Within r2SCAN meta-GGA, an isolated 4.8 nm thick (110) slab of Al2Cu (space group I4/mcm) (45 atomic layers, symmetric Al termination, as-cut d12 = 1.35 Å to the subsurface Al layer, T = 300 K, I ∥ [001], atomic-sphere projection) is found to have a relative surface-state contribution to the ballistic conductance (states with over 75% weight within 5 Å of the surface) of 0.0 %.